CdSnAs2(11-20) surface (space group R-3m) (4.0 Å thick film) was studied in GGA-PBEsol, where its surface energy γ equals 0.40 J m⁻². Within GGA-PBE, orthorhombic MoGe2(001) surface (17.1 Å thick film) is found to have an electron work function of 3.93 eV. NbW(100) surface (space group Cmmm) (9.6 Å thick film) was studied in GGA-PBEsol, where its mean nearest-neighbor separation equals 2.691 Å, its film thickness t from the outermost nuclear positions equals 7.966 Å and its shortest interatomic distance equals 2.623 Å. The (110) surface of TiRuTe (space group F-43m) (4.3 Å film) was studied in WC (remark: doubtful: it includes the strain energy of another functional's geometry), where its surface energy γ equals 1.43 J m⁻².